Computed values

HSE06 on r2SCAN geometries predicts that an O atom (bonded to 1 In and 2 Ga; 4.00 Å from the defect) at interstitial H (charge +1; as a hydroxyl; nearest metals Zn at 2.5 Å, Zn at 2.5 Å, In at 2.6 Å, Zn at 2.7 Å and Ga at 3.1 Å) in non-crystalline InGaZnO₄ (remark: such values missed their lab check; a learned potential made the glass; includes a lasting rearrangement of the glass) has a C_Q(¹⁷O) of 5.18 MHz.